r2SCAN predicts that ordered GeSe0.8S0.2 (C2/m) has a σ_abs/V for a small spherical nanoparticle in water at λ = 400–700 nm of 6.7 μm²/μm³ and a σ_abs/V for a small spherical nanoparticle in water at λ = 700–1350 nm of 1.5 μm²/μm³.
r2SCAN+SOC gives Mn2SnS4 (Imma) a MCA constant of 0.12 MJ/m³ and a magneto-crystalline anisotropy energy E_MCA of 0.055 meV per magnetic atom.